First-principles data

cubic CdSe in F-43m, (110) plane strained biaxially by +0.8%
functional: bond-order (force field)
strain energy per atom: 0.999 meV atom⁻¹
average in-plane stress (tensile positive): 0.679 GPa

VW3O8 in Immm, -1.2% uniaxial strain along [001]
functional: DFT (PBEsol)
remark: doubtful: the cell isn't fully relaxed
DOS within ~0.4 eV of E<sub>F</sub>: 0.421 states/eV per atom
largest single-site spin moment (m<sub>max</sub>): 0.000 μ_B
strain energy per atom: 4.910 meV atom⁻¹
σ (uniaxial, tension positive): -6.370 GPa

orthorhombic SrLi<sub>2</sub>Pd in Cmcm
functional: DFT (r2SCAN)
DOS within ~0.2 eV of E<sub>F</sub>: 0.350 states/eV per atom

rhombohedral Ga<sub>3</sub>Al<sub>5</sub>P<sub>7</sub>As in R3m, (0001) plane strained biaxially by -0.75%
functional: DFT (r2SCAN)
volume: 20 Å³ per atom

TiCo4Pt in F-43m
functional: DFT (PBEsol)
cell length a: 6.581 angstrom
calculated density: 11.15 g/cm³
average nearest-neighbor distance: 2.454 angstrom
shortest Co nearest-neighbour distance: 2.317 angstrom
maximum distance from Co to its first-shell neighbors: 2.337 angstrom

monoclinic AlGa<sub>3</sub>Sn<sub>4</sub>S<sub>4</sub> in Pm
functional: DFT-LDA
remark: doubtful: the cell's symmetry or starting geometry may have kept it from a lower structure
DOS within ~0.4 eV of E<sub>F</sub>: 0.367 states/eV per atom

MnCo5Tl6 in Cmmm
functional: DFT (r2SCAN)
remark: doubtful: it relaxed to a cell whose proportions differ from the given one's by over 8%
net magnetic moment μ: 1.0 μ_B/atom

rhombohedral Pt<sub>2</sub>Pb<sub>5</sub> in R-3m
functional: hybrid DFT (HSE06)
DOS within ~0.2 eV of E<sub>F</sub>: 0.482 states/eV per atom

hexagonal Zr<sub>2</sub>CoAs<sub>2</sub> in P6<sub>3</sub>/mmc
functional: PET-OMat-S (machine-learned potential)
VRH shear modulus G: 58.51 GPa
isotropic Young's modulus in the Voigt–Reuss–Hill (VRH) scheme: 152.2 GPa
elastic stiffness coefficient c<sub>11</sub>: 227.0 GPa
elastic stiffness coefficient c<sub>12</sub>: 110.3 GPa
elastic stiffness coefficient c<sub>13</sub>: 98.54 GPa
elastic stiffness coefficient c<sub>33</sub>: 130.5 GPa

tetragonal Cs<sub>2</sub>In<sub>2</sub>Bi<sub>2</sub>S in I4/mmm
functional: hybrid DFT (HSE06)
computed electronic band gap: 0.0 eV

MoRu4Al3 in Cmmm, Cmmm order with 42% unlike pairs
functional: DFT (r2SCAN)
volume: 14 Å³ per atom

Ba2IrO4 in I4/mmm, on the lattice of Sr2IrO4
functional: r2SCAN+D3(BJ)
remark: doubtful: the cells may be in different spin or electronic states, so their differences needn't come from the stated change
DOS within ~0.2 eV of E<sub>F</sub>: 0.421 states/eV per atom

trigonal PbMg<sub>2</sub>Se<sub>2</sub>Te in P3m1
functional: SCAN
volume: 25 Å³ per atom

trigonal Mg<sub>2</sub>Sn<sub>4</sub>CN in P-3m1
functional: PET-OMAD-S (machine-learned potential)
lowest optical-branch frequency at the BZ center (negative for an imaginary mode): -133.5 cm^-1

monoclinic RuIrNi<sub>3</sub>Al<sub>5</sub> in Cm
functional: DFT (r2SCAN)
calculated density: 7.449 g/cm³
average nearest-neighbor distance: 2.436 angstrom
cell length a: 11.40 angstrom
lattice constant b: 3.977 angstrom
cell length c: 7.002 angstrom
angle between the a and c axes of the conventional cell: 121.9 °

trigonal AgAuNiSn in P3m1, at 2.5 gigapascals
functional: DFT (r2SCAN)
cell length a: 3.111 angstrom
cell length c: 8.181 angstrom
calculated density: 11.68 g/cm³
average nearest-neighbor distance: 2.632 angstrom
shortest Sn nearest-neighbour distance: 2.514 angstrom
maximum distance from Sn to its first-shell neighbors: 2.514 angstrom

tetragonal Zr<sub>2</sub>MoSi<sub>2</sub> in P4/mbm, shear strain of +3.6% between the [110] and [001] directions
functional: DFT (r2SCAN)
DOS within ~0.2 eV of E<sub>F</sub>: 0.341 states/eV per atom
strain energy per atom: 9.593 meV atom⁻¹
shear stress σ<sub>s</sub>: 4.966 GPa

rhombohedral Ga<sub>3</sub>N<sub>2</sub>As in R3, at 4.5 gigapascals
functional: DFT (r2SCAN)
cell length a: 5.931 angstrom
cell length c: 16.84 angstrom
calculated density: 6.062 g/cm³
average nearest-neighbor distance: 2.030 angstrom
shortest Ga nearest-neighbour distance: 1.922 angstrom
maximum distance from Ga to its first-shell neighbors: 2.340 angstrom

monoclinic AgCu in P2<sub>1</sub>/m, uniaxially strained by +1.5% along [001]
functional: r2SCAN+rVV10
computed electronic band gap: 0.0 eV

anti-ThCr2Si2-type Gd<sub>2</sub>BiO<sub>2</sub>
functional: hybrid DFT (HSE06)
computed electronic band gap: 0.0 eV

scheelite-type YVO<sub>4</sub>, uniaxially strained by -1.5% along [001]
functional: hybrid DFT (HSE06)
computed electronic band gap: 4.5 eV
experimental value: unstrained YVO4 (I41/amd): band gap = 3.8 eV

Chevrel-phase NpMo<sub>6</sub>Se<sub>8</sub>
functional: DFT (PBEsol)
cell length a: 9.250 angstrom
cell length c: 11.85 angstrom
calculated density: 8.198 g/cm³
average nearest-neighbor distance: 2.543 angstrom
shortest Se nearest-neighbour distance: 2.503 angstrom
maximum distance from Se to its first-shell neighbors: 2.995 angstrom
experimental value: a = 9.45, c = 11.91 Å (rhombohedral, hexagonal axes)

tetragonal MgAg<sub>2</sub>ZrSe<sub>4</sub> in I-4, (001) plane strained biaxially by +2.4%
functional: DFT (r2SCAN)
effective mass of electrons: 0.73 m_0

tetragonal U<sub>4</sub>Te<sub>3</sub>O<sub>4</sub> in I4/mmm, uniaxially strained by +4.5% along [001]
functional: MACE-MPA-0 (machine-learned potential)
strain energy per atom: 5.836 meV atom⁻¹
σ (uniaxial, tension positive): -0.808 GPa

1T-HfSe<sub>2</sub>, uniaxially strained by -1.5% along [0001]
functional: optB88-vdW
effective mass of electrons: 0.46 m_0

hexagonal KAgBa<sub>2</sub>Sb<sub>2</sub> in P-6m2
functional: mTASK
DOS within ~0.4 eV of E<sub>F</sub>: 0.166 states/eV per atom

trigonal ZrW<sub>2</sub>Se<sub>4</sub>Te<sub>2</sub> in P3m1
functional: r2SCAN+rVV10
calculated density: 8.061 g/cm³
average nearest-neighbor distance: 2.674 angstrom
cell length a: 3.367 angstrom
cell length c: 21.61 angstrom
⟨d⟩ from the Zr site to its 6 NNs: 2.934 angstrom

Na2TlPSe4 in I-42m
functional: DFT (PBEsol)
remark: doubtful
orientationally averaged effective hole mass (harmonic average): 1.030 m_0

tetragonal VCr<sub>7</sub> in I4/mmm
functional: DFT (PBEsol)
remark: without LO-TO splitting
maximum zone-center phonon frequency (no LO-TO splitting): 350 cm^-1

Fe4Si3Ge3 in C222, +1.5% uniaxial strain along [001]
functional: TPSSh
computed E<sub>g</sub>^dir: 0.707 eV

YAu2GaAl in P4/nmm
functional: LAK
DOS within ~0.2 eV of E<sub>F</sub>: 0.433 states/eV per atom

orthorhombic RuRh<sub>4</sub>Si<sub>5</sub> in Cmmm
functional: RPA@PBEsol
remark: doubtful: it includes the strain energy of another functional's geometry
formation enthalpy: -0.5 eV per atom